Simulation summary

When the (001) facet of TaRh (space group Pmma, orthorhombic) (14.3 Å thick) is calculated with DFT-r2SCAN, the work function is 4.50 eV. When the (001) surface of Ba2MoO4 (space group I4/mmm) (13.5 Å film) is calculated with OFR2 (remark: doubtful: it includes the strain energy of another functional's geometry), the surface energy is 0.54 J/m². We ran DFT-HSE06 on the (110) facet of ordered Ta<sub>0.8</sub>Nb<sub>0.2</sub>W (space group P4/mmm, tetragonal) (9.1 Å thick) and found that its density of states within about 0.2 eV of the Fermi level is 0.566 states/eV per atom. When the (100) facet of LaFeSn<sub>3</sub> (space group I4mm, tetragonal) (4.7 Å thick) is calculated with DFT-PBEsol, the work function is 4.06 eV. When the (010) facet of Yb<sub>2</sub>OS<sub>2</sub> (space group P2<sub>1</sub>/c, monoclinic) (13.4 Å thick) is calculated with GAM (remark: 4f levels left out), the electron affinity is 3.28 eV. We ran DFT-r2SCAN on Ti-site Sc (ScTi) in Heusler TiPd<sub>2</sub>Al (1 in every 8 substituted) and found that its density of states within about 0.4 eV of the Fermi level is 0.657 states/eV per atom. We ran DFT-r2SCAN on a neutral Li vacancy in LiLuS2 (space group R-3m) (28-atom cell) and found that its theoretical widest gap near the Fermi level is 2.466 eV and its theoretical gap between filled and empty levels is 0.000 eV. We ran PET-OMAD-S (machine-learned potential) on Au<sub>5</sub>Ag<sub>2</sub>Al (space group Pbam, orthorhombic) and found that its lowest optical phonon at the zone centre (negative if imaginary) is 24.75 cm⁻¹. We ran AM05 on a neutral Si monovacancy (VSi) (10-fold site) in ordered Zr<sub>0.5</sub>Ti<sub>0.5</sub>Ge<sub>0.5</sub>Si<sub>1.5</sub> (space group C222<sub>1</sub>, orthorhombic) (36-atom simulation cell) and found that its density of states within about 0.4 eV of the Fermi level is 0.442 states/eV per atom. We ran PET-MAD-S 1.6 (machine-learned potential) on Ti2W2AlC3 (space group P-6m2) and found that its shear modulus (Hill average) is 123.2 GPa, its Young's modulus (Hill average) is 309.1 GPa, its elastic constant C11 is 362.4 GPa, its elastic constant C12 is 125.0 GPa, its elastic constant C13 is 137.1 GPa and its elastic constant C33 is 367.3 GPa. When SrSnS<sub>2</sub> (space group Pmn2<sub>1</sub>, orthorhombic) is calculated with MS-B86bl (remark: doubtful: it includes the strain energy of another functional's geometry), the formation energy is -1.20 eV per atom. When Al-site Hg (HgAl) (5-fold site) in Al<sub>2</sub>SiO<sub>5</sub> (space group Pnnm, orthorhombic) (1 in every 8 substituted) is calculated with DFT (LDA), the net spin moment of the cell is 0.999 μB and the largest spin moment on one atom is 0.269 μB.